DFT results

compound & space group & system & theory & remark & formation energy [eV] \\
\hline
Hf-Ti-Sn compound HfTi$_{6}$Sn$_{4}$ & R$\bar{3}$m & neutral Hf vacancy, 44-atom supercell, referenced to the pure elements & r2SCAN-L & doubtful: it includes the strain energy of another functional's geometry & 1.89 \\
Hf-In compound Hf$_{5}$In$_{3}$ & Cmmm & neutral In vacancy (next to 8 Hf and 4 In), indium-rich, 32 atoms/cell & DFT-PBEsol & - & 2.10 \\
Ti$_{2}$ZrSiO$_{8}$ & Cmmm & neutral antisite Si on the Zr sublattice, 48-atom supercell, referenced to the pure elements & LAK & doubtful: it includes the strain energy of another functional's geometry & 3.02 \\
Mg5Pt4Zn4 & P-1 & neutral Pt vacancy, 26-atom cell, from the pure elements & DFT-r2SCAN & - & 1.92 \\
Zr$_{3}$Ge$_{3}$N$_{8}$ & Imm2 & neutral interstitial Li, 28-atom supercell, referenced to the pure elements & PET-OMAD-S (machine-learned potential) & - & -1.18 \\
magnesium cadmium mercury telluride (MgCd$_{3}$Hg$_{3}$Te$_{7}$) & Cm & neutral antisite Te on the Hg sublattice (site 3 of 3), 42-atom supercell, referenced to the pure elements & DFT (LDA) & doubtful: it includes the strain energy of another functional's geometry & 1.60 \\
Fe-Zn compound Fe$_{8}$Zn & I4/mmm & neutral Fe vacancy (14-fold site), zinc-rich, 27 atoms/cell & DFT-HSE06 & doubtful: it includes the strain energy of another functional's geometry & 1.03 \\
Y-Pt-Ga compound YPt$_{3}$Ga$_{4}$ & P4/mmm & neutral Y vacancy, 32-atom supercell, referenced to the pure elements & DFT-PBEsol & - & 4.43 \\
magnesium cadmium zinc oxide (MgCd$_{4}$Zn$_{3}$O$_{8}$) & P3m1 & neutral native Cd interstitial, 48-atom supercell, referenced to the pure elements & DFT-PBEsol & - & 2.14 \\
GaIn$_{3}$Te$_{3}$S & Cm & neutral antisite Ga on the S sublattice, 32-atom supercell, referenced to the pure elements & DFT-HSE06 & doubtful: it includes the strain energy of another functional's geometry & 1.78 \\
Si3Ge2Sn & I-4m2 & neutral Sn vacancy, 30-atom cell, from the pure elements & DFT-r2SCAN & - & 1.54 \\
Y2PtSi3 & Fmmm & neutral Pt vacancy, 24-atom cell, from the pure elements & OFR2 & doubtful: it includes the strain energy of another functional's geometry & 3.09 \\